Q: What does DFT (PBEsol) give for TiZrSn2As2 (P4mm)?
A: The electronic DOS in a window of about ±0.2 eV centered on the Fermi energy is 0.468 states/eV per atom.

Task: estimate the r²SCAN+SOC result for Na3Rb3As2 (No. 166).
Answer: E_f -0.43 eV per atom

Q: What does DFT-LDA give for GeScSbSe (No. 156)?
A: The cell volume per atom is 28.2 Å3/atom.

Task: estimate the GFN1-xTB (tight binding) result for SnGe5 (No. 156).
Answer: cell volume per atom 25.6 Å3/atom